clean Al(111), band of the antisymmetric Si-C stretch of CH3 bonded to Si (one mode per cell) at the reacting site after the step SiMe3* → SiMe2* + Me* (earlier: SiMe3(NMe2) dissociates at its bond to NMe2), in-plane cell area of 1.1 nm² by PBEsol (remark: such values missed their lab check in r2SCAN+rVV10; the product may have lower forms) => harmonic wavenumber 632 cm-1
amorphous In-Ga-Zn oxide (In:Ga:Zn = 3:2:1), O atom (bonded to 3 In; 3.81 Å from the defect) at interstitial H (charge +1; as a hydroxyl; nearest metals Zn at 2.4 Å, Ga at 2.5 Å, Zn at 2.5 Å, In at 2.9 Å and In at 3.1 Å) by r²SCAN (remark: such values missed their lab check; a learned potential made the glass) => quadrupole coupling C_Q of ¹⁷O 4.70 MHz, field-gradient asymmetry η 0.54
reaction Ir(hfac)* → Ir* + hfac* on Ir(100), hfac: hexafluoroacetylacetonate by r2SCAN+rVV10//rev-vdW-DF2 (remark: the same calculation in rev-vdW-DF2 missed its lab check; an earlier saddle may be higher; no saddle was found on the path) => energy of the proposed path's top above the adsorbed reactant 0.86 eV
amorphous In-Ga-Zn-O (In:Ga:Zn = 5:1:3), O atom (bonded to 3 In and 1 Zn; 2.96 Å from the defect) (the higher in coupling of 2 such) at an O vacancy with one H 3.8 Å away (charge -1; as H on metal; the missing O was bonded to 1 Ga and 2 Zn; the metals nearest to the vacant site are In at 1.6 Å, In at 1.8 Å, Zn at 1.9 Å, Zn at 3.5 Å and In at 3.6 Å) by r²SCAN (remark: such values missed their lab check; a learned potential made the glass; it may ionize in a larger cell; metals trap two of the electrons, and in HSE06 such forms are almost never as stable as charge +1) => quadrupole coupling C_Q of ¹⁷O 2.65 MHz, field-gradient asymmetry η 0.83